Calculated properties

C₆H₈Cl₂N₄S₂ [P2₁/c] by r2SCAN+SOC → valence spin splitting 0.00 meV, valence spin splitting coefficient α 0.00 eV Å, conduction spin splitting 0.00 meV, conduction spin splitting coefficient α 0.00 eV Å
Rb₂SiH₂F₄ [C2/m] by r2SCAN+SOC → valence spin splitting 0.00 meV, valence spin splitting coefficient α 0.00 eV Å, conduction spin splitting 0.00 meV, conduction spin splitting coefficient α 0.00 eV Å
K₂NaPO₄ [I4̄] by r2SCAN+SOC → valence spin splitting 0.00 meV, conduction spin splitting 0.00 meV
KTlTiF₆ [P312] by r2SCAN+SOC → valence spin splitting 0.00 meV, conduction spin splitting 13 meV
Ba₃CaTi₂O₈ [P3̄m1] by r2SCAN+SOC → valence spin splitting 0.00 meV, valence spin splitting coefficient α 0.00 eV Å, conduction spin splitting 0.00 meV, conduction spin splitting coefficient α 0.00 eV Å
C₁₂H₁₁BrN₂O₂S [P1̄] by r2SCAN+SOC → valence spin splitting 0.00 meV, valence spin splitting coefficient α 0.00 eV Å, conduction spin splitting 0.00 meV, conduction spin splitting coefficient α 0.00 eV Å
SrTa₄O₁₁ [P6₃22] by r2SCAN+SOC → valence spin splitting 8 meV, valence spin splitting coefficient α 0.13 eV Å, conduction spin splitting 80 meV
Zr(Se2O5)(SeO4) [Cc] by r2SCAN+SOC → valence spin splitting 0.00 meV, conduction spin splitting 15 meV
Hg4CdAs2I4 [P21] by r2SCAN+SOC → valence spin splitting 28 meV, valence spin splitting coefficient α 0.26 eV Å, conduction spin splitting 0.00 meV, conduction spin splitting coefficient α 0.22 eV Å
FrTaN₂ [Fd3̄m] by r2SCAN+SOC → valence spin splitting 0.00 meV, valence spin splitting coefficient α 0.00 eV Å, conduction spin splitting 0.00 meV, conduction spin splitting coefficient α 0.00 eV Å
C₁₃H₁₇BCl₂N₂ [Cc] by r2SCAN+SOC → valence spin splitting 0.00 meV, conduction spin splitting 1 meV
Y₂W₂O₉ [Pbcn] by r2SCAN+SOC → valence spin splitting 0.00 meV, valence spin splitting coefficient α 0.00 eV Å, conduction spin splitting 0.00 meV, conduction spin splitting coefficient α 0.00 eV Å
SrSc₂S₄ [Cmcm] by r2SCAN+SOC → valence spin splitting 0.00 meV, valence spin splitting coefficient α 0.00 eV Å, conduction spin splitting 0.00 meV, conduction spin splitting coefficient α 0.00 eV Å
Ba₂TiS₄ [I4/mmm] by r2SCAN+SOC → valence spin splitting 0.00 meV, valence spin splitting coefficient α 0.00 eV Å, conduction spin splitting 0.00 meV, conduction spin splitting coefficient α 0.00 eV Å
C₁₄H₁₀ClN₃Pt [C2/c] by r2SCAN+SOC → valence spin splitting 0.00 meV, valence spin splitting coefficient α 0.00 eV Å, conduction spin splitting 0.00 meV, conduction spin splitting coefficient α 0.00 eV Å
Rb₃K₂TlBr₆ [C2/m] by r2SCAN+SOC → valence spin splitting 0.00 meV, valence spin splitting coefficient α 0.00 eV Å, conduction spin splitting 0.00 meV, conduction spin splitting coefficient α 0.00 eV Å